## Li₆S₂Se (I4/mmm), (101) facet, 11.9 Å thick film
vdW-DF results
remark: doubtful: it includes the strain energy of another functional's geometry
surface energy: 0.6 J/m2

## Sc₆ZnIn (P4/mmm), substitutional cadmium impurity at the zinc site, 1 out of 4
r2SCAN meta-GGA results
a-axis lattice constant: 4.479 Å
lattice parameter c: 8.922 Å
average nearest-neighbor distance at the 12-coordinate dopant site: 3.167 Å
relative change in mean atomic volume: 1.040 %

## NaCd₂GaO₄ (I4̄2m), neutral sodium vacancy, 40-atom simulation cell
optPBE-vdW results
calculated largest spacing between adjacent energy levels near the Fermi level: 1.128 eV
calculated electronic gap between occupied and empty levels: 0.000 eV

## NaBa₄B₃N₆ (Im3̄m), substitutional oxygen impurity at the nitrogen site, 1 out of 12
DFT (PBEsol) results
substitution energy E_sub: -1.6 eV

## Sr2TaNbO6 (Fm-3m)
SevenNet-l3i5 (machine-learned potential) results
incompressibility: 170 GPa

## RhCo3Al4 (P4/mmm), neutral H interstitial, 32-atom cell
vdW-DF-cx results
remark: doubtful
average DOS within approximately ±0.4 eV of the Fermi level: 0.462 states/eV per atom
total magnetization of the cell: 0.025 Bohr magnetons

## HfRuPtSi₂ (I4̄m2), substitutional copper impurity at the platinum site, 1 out of 5
PET-OMat-S (machine-learned potential) results
substitution energy E_sub: 1.4 eV

## Mg₅MnPt₆ (Immm), (001) facet, 12.4 Å thick film
PET-OMat-S (machine-learned potential) results
surface energy: 1.3 J/m2

## MnFe2PtNi2 (Pmmm), neutral Pt vacancy, 36-atom cell, from the pure elements
r2SCAN meta-GGA results
E_form: 2.8 eV

## In₃GaAl₂AsP₅ (Cm)
DFT (PBEsol) results
effective mass of electrons: 0.11 m₀

## Hf₃S₅Te (P3m1)
HSE06+D3(BJ) results
remark: doubtful
average DOS within approximately ±0.4 eV of the Fermi level: 0.138 states/eV per atom

## Hf₄CuGa (P4/mcc), neutral copper vacancy, 24-atom simulation cell
r2SCAN meta-GGA results
average DOS within approximately ±0.4 eV of the Fermi level: 0.983 states/eV per atom

## Ni2AuGa, (100) film, about 9 Å thick (on the ordered crystal's own axes), with Pt for the outermost Ni
optB88-vdW results
E_vac − EF: 4.9 eV

## MgHg2ZnS4 (R3m), (11-20) surface, 4.0 Å film
r2SCAN meta-GGA results
CBM depth below vacuum: 3.5 eV

## IrCo₈ (I4/mmm)
r2SCAN meta-GGA results
min. optical phonon freq. at Γ (imag. as negative): 139.0 cm⁻¹

## Ti₂Si (I4/mcm), (100) facet, 15.2 Å thick film
HSE06 hybrid DFT results
remark: doubtful: it includes the strain energy of another functional's geometry
surface energy: 2.9 J/m2

## Sn3SbBi3 (P-1), neutral Bi interstitial, 28-atom cell
optB88-vdW results
average DOS within approximately ±0.4 eV of the Fermi level: 0.525 states/eV per atom

## SrY₃In₂ (Pmc2₁), (110) facet, 4.7 Å thick film
DFT (PBEsol) results
average DOS within approximately ±0.2 eV of the Fermi level: 1.236 states/eV per atom

## Ag₅CuSn₂ (Fmm2)
r2SCAN+SOC results
average DOS within approximately ±0.4 eV of the Fermi level: 0.264 states/eV per atom

## MgIn₂Po₄ (I4̄2m)
HSE06 hybrid DFT results
calculated smallest direct gap: 0.529 eV

## KCdSbCl6 (P312), (11-20) surface, 6.8 Å film
r2SCAN meta-GGA results
CBM depth below vacuum: 3.4 eV

## HfAs (Cmcm), (001) facet, 4.4 Å thick film
DFT (PBEsol) results
E_vac − E_VBM: 4.3 eV

## ordered Zr₀.₅Ti₀.₅Se₂ (P2/m), substitutional ruthenium impurity at the titanium site, 1 out of 4
r2SCAN+rVV10 results
a-axis lattice constant: 6.134 Å
cell parameter along the b axis: 3.653 Å
lattice parameter c: 6.254 Å
average nearest-neighbor distance at the 6-coordinate dopant site: 2.571 Å
relative change in mean atomic volume: -2.011 %

## Na₃Mg₂BiO₆ (C2/m), neutral antisite bismuth on the magnesium sublattice, 36-atom simulation cell
DD-r2SCANH results
remark: doubtful
calculated largest spacing between adjacent energy levels near the Fermi level: 2.256 eV